| Crystal | Symmetry | Functional | Au phonon band center [cm-1] | In phonon band center [cm-1] | Se phonon band center [cm-1] |
|---|---|---|---|---|---|
| gold indium selenide (AuIn5Se8) | F-43m, cubic | r2SCAN+rVV10 | 49 | 110 | 144 |